| Formula | Method | net atomic charge of Sn in the product from Hirshfeld population analysis [e] | net atomic charge of Ge in the product from Hirshfeld population analysis [e] |
|---|---|---|---|
| gas-phase reaction between Sn(CH3)4 and GeH2 yielding the insertion product Sn(GeH2CH3)(CH3)3 | ωB97X-D3(BJ) | 0.41 | 0.17 |